Computed values

Crystal	Space group	Functional	Volume [Å³/atom]
CsLiZn2Al2Te6	C2221	HSE06+D3	29.9